First-principles data

compound  symmetry  system  theory  remark  result
BAlNSb  R3m  at 4 GPa  DFT (LDA)  doubtful  Fermi velocity averaged over the Fermi surface 11.23 10⁵ m/s
alpha′-Ag3In  Pm-3m  +1.6% biaxial strain in the (111) plane, other dimensions held  DFT-PBE  -  Fermi velocity averaged over the Fermi surface 11.64 10⁵ m/s; strain-induced change in total energy 4.504 meV atom⁻¹; average in-plane normal stress (+ tensile, − compressive) 2.359 GPa